Computed values

derived from a calculation of masses (PBEsol's bands fitted to HSE06's, with spin-orbit coupling) gives orthorhombic PbS (lead sulphide) in Cmcm, no. 63 a limited electron m*$_{DOS}$ (HSE06) of 0.33 m_e.
derived from a calculation of masses (PBEsol's bands fitted to HSE06's, with spin-orbit coupling) predicts that trigonal AlHSe in P3m1, no. 156 has a limited electron m*$_{DOS}$ (HSE06) of 1.87 m_e.
derived from a calculation of masses (PBEsol's bands fitted to HSE06's, without spin-orbit coupling) predicts that rhombohedral Ca$_2$ThP$_2$Br$_2$ in R$\bar{3}$m, no. 166 has a limited electron m*$_{DOS}$ (HSE06) of 1.34 m_e.